Calculated properties

## monoclinic Ti2GeO6 (001) [#15], 10.1 Å thick film
SG4 results
electron affinity χ: 4.43 eV

## CdZnO2 [Cmc21], (010) surface, 6.3 Å film
r²SCAN results
electron affinity χ: 4.97 eV

## monoclinic HgPb2S3 (001) [#12], 12.0 Å thick film
r²SCAN results
electron affinity χ: 3.60 eV

## orthorhombic SrI2 (strontium iodide) [#61], (010) surface, 22.7 Å thick film
HSE results
electron affinity χ: 2.56 eV

## monoclinic CuB2C8N8 (copper(II) tetracyanoborate) [#12], 2D slab, 2-layer
rVV10 results
electron affinity χ: 8.10 eV

## rhombohedral TiTl2LiCl6 (10-10) [#148], 4.0 Å thick film
HSE results
electron affinity χ: 3.03 eV

## orthorhombic AgCs2Cl (001) [#63], 4.9 Å thick film
HSE results
electron affinity χ: 1.60 eV

## In2Al2PSb3 [Cm], (010) surface, 4.4 Å film
BEEF-vdW results
electron affinity χ: 3.76 eV